Simulation summary

With PBEsol on HSE06 geometries, we obtain for S substituting for O (S_O) in hexagonal germanium(IV) oxide (charge +1, spin 1/2, about C1 symmetry, nucleus: Ge with 3 O at 1.72 Å and 1 S at 2.26 Å, 2.26 Å from the atom with the most spin, mean of 2 alike) (remark: a lower, rearranged state exists; the isotropic part lacks core polarization) an isotropic ⁷³Ge hyperfine coupling a of 8.60 MHz and an axial ⁷³Ge hyperfine coupling b (A∥ = a + 2b) of 0.41 MHz.
With DD-PBE0 on HSE06 geometries, we obtain for a substitutional Cr dopant (Cr_Ge) in germanium (at the measured lattice, charge -1, spin 3/2, about C3v symmetry, nucleus: Ge with 4 Ge at 2.45 to 2.46 Å, 3.97 Å from the atom with the most spin, mean of 6 alike) (remark: may be spin-contaminated; sensitive to the k-mesh; the isotropic part lacks core polarization) an isotropic ⁷³Ge hyperfine coupling a of -2.89 MHz and an axial ⁷³Ge hyperfine coupling b (A∥ = a + 2b) of 0.22 MHz.